strontium calcium sulfide Sr₂CaS₃ (Immm, #71); r2SCAN+rVV10; average second-order on-site IFC of Sr atoms 96 N/m; average second-order on-site IFC of Ca atoms 75 N/m; average second-order on-site IFC of S atoms 86 N/m
Ca2MgSn3Te6 (C2/m); r2SCAN+rVV10; average second-order on-site IFC of Ca atoms 64 N/m; average second-order on-site IFC of Mg atoms 32 N/m; average second-order on-site IFC of Sn atoms 45 N/m; average second-order on-site IFC of Te atoms 61 N/m
Ag3NbSe4 (P-43m); r2SCAN+rVV10; average second-order on-site IFC of Ag atoms 73 N/m; average second-order on-site IFC of Nb atoms 296 N/m; average second-order on-site IFC of Se atoms 136 N/m
Mo₂TeSeS₂ (P3m1, #156); r2SCAN+rVV10; average second-order on-site IFC of Mo atoms 339 N/m; average second-order on-site IFC of Te atoms 186 N/m; average second-order on-site IFC of Se atoms 192 N/m; average second-order on-site IFC of S atoms 188 N/m
intermetallic BaCaPb (Pnma, #62); r2SCAN; average second-order on-site IFC of Ba atoms 40 N/m; average second-order on-site IFC of Ca atoms 52 N/m; average second-order on-site IFC of Pb atoms 52 N/m
BaHfP₂O₈ (P3̄, #147); r2SCAN; average second-order on-site IFC of Ba atoms 61 N/m; average second-order on-site IFC of Hf atoms 424 N/m; average second-order on-site IFC of P atoms 1031 N/m; average second-order on-site IFC of O atoms 346 N/m
α-quartz GeO2 (P3121); r2SCAN; average second-order on-site IFC of Ge atoms 602 N/m; average second-order on-site IFC of O atoms 315 N/m
VSbP₂O₈ (P2₁/m, #11); r2SCAN+U; average second-order on-site IFC of V atoms 312 N/m; average second-order on-site IFC of Sb atoms 230 N/m; average second-order on-site IFC of P atoms 980 N/m; average second-order on-site IFC of O atoms 335 N/m
BaGeIrO₆ (P312, #149); r2SCAN; average second-order on-site IFC of Ba atoms 81 N/m; average second-order on-site IFC of Ge atoms 361 N/m; average second-order on-site IFC of Ir atoms 757 N/m; average second-order on-site IFC of O atoms 228 N/m
intermetallic Ti₂Pd₃ (Cmcm, #63); r2SCAN; average second-order on-site IFC of Ti atoms 123 N/m; average second-order on-site IFC of Pd atoms 107 N/m
GaZnON (Pmc2₁, #26); r2SCAN; average second-order on-site IFC of Zn atoms 162 N/m; average second-order on-site IFC of Ga atoms 316 N/m; average second-order on-site IFC of O atoms 201 N/m; average second-order on-site IFC of N atoms 308 N/m
langasite-type Ba₃Co₃TeO₁₄P₂; r2SCAN+U; average second-order on-site IFC of Ba atoms 102 N/m; average second-order on-site IFC of Co atoms 202 N/m; average second-order on-site IFC of P atoms 993 N/m; average second-order on-site IFC of Te atoms 726 N/m; average second-order on-site IFC of O atoms 275 N/m
niobium bromide NbBr₅ (P1̄, #2); r2SCAN+rVV10; average second-order on-site IFC of Nb atoms 247 N/m; average second-order on-site IFC of Br atoms 85 N/m
Ca3MoO6 (P21/c); r2SCAN; average second-order on-site IFC of Ca atoms 136 N/m; average second-order on-site IFC of Mo atoms 533 N/m; average second-order on-site IFC of O atoms 187 N/m
cesium manganese fluoride Cs₂MnF₆ (Fm3̄m, #225); r2SCAN+U; average second-order on-site IFC of Cs atoms 33 N/m; average second-order on-site IFC of Mn atoms 665 N/m; average second-order on-site IFC of F atoms 135 N/m
BaSm2O4 (Pnma); r2SCAN; average second-order on-site IFC of Ba atoms 107 N/m; average second-order on-site IFC of Sm atoms 217 N/m; average second-order on-site IFC of O atoms 123 N/m